Simulation summary

compound, system, method, remark, defect formation energy at the boundary minus that of the same defect in bulk Al3Sc [eV]
diffusion of the pair of substitutional Ti and a vacancy on Al sites along the coincidence interface of Al3Sc(111) with Ta-terminated WC-type TaN(0001), "commensurate 1:4 interface supercell, rotated 0°, TaN strained -1.6%/-1.6%", PBEsol, the same calculation in r2SCAN missed its lab check; an idealized interface; not relaxed in its magnetic state, 0.12